DFT results

With PBEsol ΔSCF on r²SCAN+rVV10 geometries, we obtain for a surface Ta atom (bonded to 5 N, and to O and N of the adsorbate; 0.2 Å below the adsorbate-free surface's top heavy atom) beside intact adsorbed N2O on TaN(100) (cubic, clean, distorted) (adsorbed at a surface density of 0.65 × 10¹⁴ per cm²) (remark: its lab check passed, but had no case like this; the thin slab distorts; the surface is metastable, as it has a lower form; the slab is probably too thin, so it may be 0.4 eV off; its calibration, in a metal, may not carry over; at best metastable, as a reacted form is lower) a core-level Ta 4f7/2 binding energy (from the Fermi level, calibrated to one measured line) of 24.42 eV.